Simulation summary

HISS + one-dimensional multiphonon theory with HSE06 coupling predicts that Os_Sn in tetragonal rutile SnO₂ (net spin 2 μB at charge +2 and 3 μB at charge +1, in a metastable form at charge +2) (remark: from an extrapolated curve; other routes probably dominate; such values missed their lab check badly, and real capture can be far faster) has a direct non-radiative multiphonon capture cross-section for holes at 300 K, defect initially in charge state +1 of 3.9e-20 cm². ωB97M-V//r2SCAN+rVV10 gives the reaction Sc* + TaCl5(g) → [1 Ta in Sc's place, with 2 Cl adsorbed]* + ScCl3(g) at a top Sc atom (originally bonded to 5 O) on bare bixbyite Sc₂O₃(111) surface (1.67 nm² cell) (remark: not checked against measurements) a ΔE_conv of -3.79 eV.